Calculated properties

With MS-PBEl, we obtain for a neutral Pd vacancy (V_Pd) (site 1 of 4) in Mg₂TaPd₉ [P4/mmm] (24-atom host supercell, chemical potentials taken from the elemental phases) (remark: doubtful: it includes the strain energy of another functional's geometry) an energy of formation of 2.12 eV.

Calculations on a neutral Ti vacancy (14-fold site) in Ti3IrO [I4/mcm] (30-atom cell, from the pure elements) with MACE-MPA-0 (machine-learned potential) yield an energy of formation of 2.06 eV.

Calculations on neutral interstitial H (Hᵢ) in CaB₂H₈ [P4₂/m] (44-atom host supercell, chemical potentials taken from the elemental phases) with r2SCAN meta-GGA (remark: doubtful: it includes the strain energy of another functional's geometry) yield an energy of formation of 3.06 eV.

With DFT (PBEsol), we obtain for a neutral Cd-on-Zn antisite defect (Cd_Zn) in MgCdZnO₃ [C2/m] (36-atom host supercell, chemical potentials taken from the elemental phases) an energy of formation of 0.99 eV.

With mBEEF, we obtain for a neutral O vacancy (site 1 of 6) in ZnO [P3m1] (36-atom cell, O-rich) (remark: doubtful: it includes the strain energy of another functional's geometry) an energy of formation of 4.04 eV.

Calculations on a neutral Nb-on-Hf antisite defect (Nb_Hf) (site 1 of 3) in Hf₃NbC₂Si₂ [P3m1] (32-atom host supercell, chemical potentials taken from the elemental phases) with OFR2 yield an energy of formation of 0.42 eV.

Calculations on a neutral F vacancy in KOsF6 [R-3] (24-atom cell, from the pure elements) with SevenNet-l3i5 (machine-learned potential) yield an energy of formation of 3.60 eV.

Calculations on a neutral Au vacancy (V_Au) in BaScAuS₃ [P2₁/m] (48-atom host supercell, chemical potentials taken from the elemental phases) with DFT (PBEsol) yield an energy of formation of -0.11 eV.

With DFT (PBEsol), we obtain for neutral interstitial Zr (Zrᵢ) in Ba₂ZrTiO₆ [P4mm] (30-atom host supercell, chemical potentials taken from the elemental phases) (remark: doubtful: the cell isn't fully relaxed) an energy of formation of 5.68 eV.

Calculations on a neutral O vacancy (V_O) in TiRuO₃ [R-3] (40-atom host supercell, chemical potentials taken from the elemental phases) with DFT (PBEsol) yield an energy of formation of 3.76 eV.

Calculations on a neutral S vacancy in Sc3Sb2S [P-3m1] (24-atom cell, from the pure elements) with r2SCAN meta-GGA yield an energy of formation of 4.88 eV.

Calculations on a neutral Al vacancy (V_Al) (4-fold site) in CaAgAl₆ [P4/mmm] (32-atom host supercell, chemical potentials taken from the elemental phases) with HSE06 hybrid DFT (remark: doubtful: it includes the strain energy of another functional's geometry) yield an energy of formation of 1.09 eV.

With DFT (PBEsol), we obtain for a neutral Sb vacancy (V_Sb) in Cs₂K₂ZnSb₂ [R-3m] (28-atom host supercell, chemical potentials taken from the elemental phases) an energy of formation of 2.41 eV.

Calculations on a neutral Cu-on-Al antisite defect (Cu_Al) (next to 2 Al, 4 Cu and 6 Ta) in Ta₃WCu₄Al₄ [Cm] (36-atom host supercell, chemical potentials taken from the elemental phases) with HSE06 hybrid DFT (remark: doubtful: it includes the strain energy of another functional's geometry) yield an energy of formation of 1.27 eV.

With HSE06 hybrid DFT, we obtain for a neutral Mo-on-Ta antisite defect (Mo_Ta) in Ta₂Mo₃ [I4/mmm] (25-atom cell, Mo-rich growth conditions) (remark: doubtful: it includes the strain energy of another functional's geometry) an energy of formation of -0.15 eV.

Calculations on a neutral Ge vacancy (V_Ge) (site 1 of 4) in ScMn₆GaGe₅ [P-6m2] (39-atom host supercell, chemical potentials taken from the elemental phases) with DFT-LDA (remark: doubtful: it includes the strain energy of another functional's geometry) yield an energy of formation of 3.84 eV.

With PET-MAD-S 1.6 (machine-learned potential), we obtain for a neutral Pd-on-Zn antisite (site 2 of 3) in La2Pd3Zn4Al [P-4m2] (30-atom cell, from the pure elements) an energy of formation of -0.06 eV.

Calculations on a neutral Te vacancy (V_Te) (next to 2 Cd and 2 Zn) in Cd₃ZnSe₂Te₂ [Pm] (32-atom host supercell, chemical potentials taken from the elemental phases) with MACE-MPA-0 (machine-learned potential) yield an energy of formation of 2.61 eV.

With optB88-vdW, we obtain for a neutral Te vacancy (V_Te) in RbSbTe₂ [R-3m] (28-atom host supercell, chemical potentials taken from the elemental phases) (remark: doubtful: it includes the strain energy of another functional's geometry) an energy of formation of 2.13 eV.

With r2SCAN meta-GGA, we obtain for neutral B at an interstitial site (Bᵢ) in Ba₂CuN₂ [I4/mmm] (25-atom host supercell, chemical potentials taken from the elemental phases) an energy of formation of -2.96 eV.

Calculations on a neutral Si vacancy (V_Si) (site 5 of 15) in SnSi₁₅ [P3m1] (64-atom cell, Si-rich growth conditions) with MACE-MPA-0 (machine-learned potential) (remark: doubtful: the cell, or its vacuum, may be too small for this result) yield an energy of formation of 2.89 eV.

With HSE06 hybrid DFT, we obtain for a neutral S vacancy (site 1 of 2) in Cd5S3Se2 [Immm] (30-atom cell, from the pure elements) (remark: doubtful: it includes the strain energy of another functional's geometry) an energy of formation of 2.68 eV.

Calculations on a neutral Tl vacancy (V_Tl) (4-fold site) in thallium(I) carbonate [C2/m] (36-atom host supercell, chemical potentials taken from the elemental phases) with r2SCAN meta-GGA yield an energy of formation of 2.54 eV.

Calculations on a neutral Y vacancy in Y2RhPd [P4/mmm] (32-atom cell, from the pure elements) with PET-OMAD-S (machine-learned potential) yield an energy of formation of 2.65 eV.